[harmonic transition-state theory on rev-vdW-DF2] Mo(NH₃)(PF₃)₄* dissociation to Mo(NH₃)(PF₃)₃* + PF₃* on β-Mo₂N(001) (Mo/N termination) (remark: this method missed its lab check on barriers; only an estimate, as no saddle converged): lg(k_fwd/s⁻¹) at 200 °C = 9.2, lg(k_fwd/s⁻¹) at 300 °C = 9.7, lg(k_fwd/s⁻¹) at 400 °C = 10.1, base-10 logarithm of the per-site reverse rate constant in s⁻¹ at 300 °C and unit coverages = -2.9
[harmonic transition-state theory on optB88-vdW//rev-vdW-DF2] the reaction SiBr2I* → SiBrI* + Br* on Sc/Si-terminated ScSi(010) (axes c < a < b) (remark: the same calculation in rev-vdW-DF2 missed its lab check on barriers; further bonds break past the saddle): lg(k_fwd/s⁻¹) at 200 °C = 12.0, lg(k_fwd/s⁻¹) at 300 °C = 12.1, lg(k_fwd/s⁻¹) at 400 °C = 12.2, base-10 logarithm of the per-site reverse rate constant in s⁻¹ at 300 °C and unit coverages = 3.1
[harmonic transition-state theory on rev-vdW-DF2] the reaction SiH4* + F* → SiH3* + HF* on Si-terminated tetragonal MoSi2(112) precovered with 9.7 F per nm², 1.24 nm² cell (remark: this method missed its lab check on clean surfaces' barriers; the surface itself rearranges; the layer rearranges into a higher form than its reference, and a lower one may exist; may include a further rebuilding of the surface): lg(kf/s⁻¹) at 200 °C, site-normalised, unit coverages = -12.0, lg(kf/s⁻¹) at 300 °C, site-normalised, unit coverages = -7.8, lg(kf/s⁻¹) at 400 °C, site-normalised, unit coverages = -4.8, base-10 logarithm of the per-site reverse rate constant in s⁻¹ at 300 °C and unit coverages = -0.3
[harmonic transition-state theory on RPBE//rev-vdW-DF2] the reaction SiH3CH3* → SiH2CH3* + H* on Ni-terminated δ-Ni2Si(100) (axes b < a < c) precovered with 13.4 Si per nm², 1.05 nm² cell (remark: the surface itself rearranges; the reactant is unbound in this method, so this means little): lg(k_fwd/s⁻¹) at 200 °C = 5.1, lg(k_fwd/s⁻¹) at 300 °C = 6.2, lg(k_fwd/s⁻¹) at 400 °C = 7.0